Simulation summary

At the PET-OMAD-S (machine-learned potential) level, tetragonal F2HfS (space group P4/mmm, tetragonal) shows an isotropic shear modulus μ (Hill approximation) of 46.40 GPa, an isotropic Young's modulus in the Voigt–Reuss–Hill (VRH) scheme of 120.5 GPa, an elastic stiffness c11 of 239.2 GPa, an elastic stiffness c12 of 12.02 GPa, an elastic stiffness c13 of 15.55 GPa and an elastic stiffness c33 of 349.9 GPa.
According to revPBE, trigonal GaInSb2 (space group P3m1, trigonal) has an isotropic shear modulus μ (Hill approximation) of 21.76 GPa, an isotropic Young's modulus in the Voigt–Reuss–Hill (VRH) scheme of 54.52 GPa, an elastic stiffness c11 of 67.20 GPa, an elastic stiffness c12 of 24.00 GPa, an elastic stiffness c13 of 16.88 GPa and an elastic stiffness c33 of 81.59 GPa.